Simulation summary

- Al3O3N in non-crystalline form, reaction Al-O + HBr → Al-Br + H-O of one molecule with one Al-O bond, one reaction site chosen for its low-lying saddle point, scissile bond 1.74 Å, target Al with a first shell of 2 O and 2 N, leaving O shared by 3 Al at 90° and 124° to the scissile bond: PBE0-D3(BJ) on r2SCAN+rVV10 geometries (remark: a learned potential made the glass; the molecule falls apart with no barrier; the attacked bond doesn't fully break) calculated gap of the cell at Γ (in the product) 5.37 eV
- ZrSiO4 in non-crystalline form, reaction Zr-O + NH3 → Zr-NH2 + H-O of one molecule with one Zr-O bond, one bond chosen as representative, 1.99 Å long, coordination 6 O at the attacked Zr and 3 Zr at the leaving O, angles to the bond at that O 107° and 119°: PBE0-D3(BJ) on r2SCAN+rVV10 geometries (remark: a learned potential made the glass; the attacked bond doesn't fully break) calculated gap of the cell at Γ (at the transition state) 5.96 eV, calculated gap of the cell at Γ (in the product) 6.06 eV
- LaAlO3 in non-crystalline form, reaction La-O + H2 → La-H + H-O of one molecule with one La-O bond, for one 2.79 Å bond chosen for a low-energy transition state, attacked La bonded to 6 O, leaving O bonded to 4 La at 87°, 127° and 130° to that bond: PBE0-D3(BJ) on r2SCAN+rVV10 geometries (remark: a learned potential made the glass; the attacked bond doesn't fully break) calculated gap of the cell at Γ (at the transition state) 6.16 eV, calculated gap of the cell at Γ (in the product) 6.16 eV
- GeSe in non-crystalline form, reaction Ge-Ge + CH3OH → Ge-OCH3 + H-Ge of one molecule with one Ge-Ge bond, representative 2.6 Å Ge–Ge bond, attacked Ge with 3 Se + 1 Ge neighbours, leaving Ge with 2 Se + 1 Ge at 94° and 103° to the bond: PBE0-D3(BJ) on r2SCAN+rVV10 geometries (remark: a learned potential made the glass) calculated gap of the cell at Γ (before the molecule comes) 1.92 eV, calculated gap of the cell at Γ (with the molecule beside it, before it reacts) 1.94 eV
- a-Si:H (10% H, H12Si108 cell), reaction Si-Si + HBr → Si-Br + H-Si of one molecule with one Si-Si bond, at one representative 2.31 Å bond, attacked Si coordinated to 4 Si, leaving Si coordinated to 4 Si at 100°, 103° and 109° to that bond: PBE0-D3(BJ) on r2SCAN+rVV10 geometries (remark: a learned potential made the glass) calculated gap of the cell at Γ (before the molecule comes) 2.33 eV
- Si2N2O in non-crystalline form, reaction Si-N + HCl → Si-Cl + H-N of one molecule with one Si-N bond, one bond chosen as representative, 1.7 Å long, coordination 4 N at the attacked Si and 3 Si at the leaving N, angles to the bond at that N 111° and 116°: PBE0-D3(BJ) on r2SCAN+rVV10 geometries (remark: a learned potential made the glass) calculated gap of the cell at Γ (before the molecule comes) 5.38 eV
- amorphous La2O3, reaction La-O + NH3 → La-NH2 + H-O of one molecule with one La-O bond, at one 2.34 Å bond picked as typical, with the attacked La bonded to 7 O, and the leaving O to 4 La at angles of 96°, 102° and 102° to the bond: r2SCAN+rVV10 (remark: a learned potential made the glass) calculated gap of the cell at Γ (before the molecule comes) 3.77 eV, calculated gap of the cell at Γ (with the molecule beside it, before it reacts) 3.84 eV
- amorphous ZnSnO3, reaction Sn-O + H2 → Sn-H + H-O of one molecule with one Sn-O bond, at one 2.09 Å bond picked as typical, with the attacked Sn bonded to 6 O, and the leaving O to 2 Sn and 1 Zn at angles of 98° and 108° to the bond: PBE0-D3(BJ) on r2SCAN+rVV10 geometries (remark: a learned potential made the glass) calculated gap of the cell at Γ (before the molecule comes) 3.16 eV, calculated gap of the cell at Γ (with the molecule beside it, before it reacts) 3.17 eV
- amorphous GeS2, reaction S-S + CH3OH → S-OCH3 + H-S of one molecule with one S-S bond, at one 2.06 Å bond picked for a low transition state, with the attacked S bonded to 1 S and 1 Ge, and the leaving S to 1 S and 1 Ge at an angle of 93° to the bond: PBE0-D3(BJ) on r2SCAN+rVV10 geometries (remark: a learned potential made the glass) calculated gap of the cell at Γ (before the molecule comes) 3.00 eV, calculated gap of the cell at Γ (with the molecule beside it, before it reacts) 3.01 eV, calculated gap of the cell at Γ (in the product) 3.07 eV
- GeSe2 in non-crystalline form, reaction Se-Se + H2 → Se-H + H-Se of one molecule with one Se-Se bond, at a representative 2.35 Å bond whose attacked Se binds 1 Se and 1 Ge and whose leaving Se binds 1 Se and 1 Ge at 94° to the bond: PBE0-D3(BJ) on r2SCAN+rVV10 geometries (remark: a learned potential made the glass) calculated gap of the cell at Γ (before the molecule comes) 2.59 eV, calculated gap of the cell at Γ (with the molecule beside it, before it reacts) 2.60 eV, calculated gap of the cell at Γ (at the transition state) 1.64 eV, calculated gap of the cell at Γ (in the product) 2.57 eV
- Y2O3 in non-crystalline form, reaction Y-O + H2 → Y-H + H-O of one molecule with one Y-O bond, at one representative 2.49 Å Y–O bond, attacked Y coordinated by 5 O, leaving O by 4 Y at 102°, 114° and 115° to that bond: PBE0-D3(BJ) on r2SCAN+rVV10 geometries (remark: a learned potential made the glass; the molecule falls apart with no barrier) calculated gap of the cell at Γ (in the product) 5.95 eV
- Ta2O5 in non-crystalline form, reaction Ta-O + CH3OH → Ta-OCH3 + H-O of one molecule with one Ta-O bond, for one representative 1.84 Å Ta–O bond, attacked Ta coordinated by 6 O, leaving O by 2 Ta, Ta–O–Ta angle 145°: PBE0-D3(BJ) on r2SCAN+rVV10 geometries (remark: a learned potential made the glass; the attacked bond doesn't fully break) calculated gap of the cell at Γ (in the product) 5.34 eV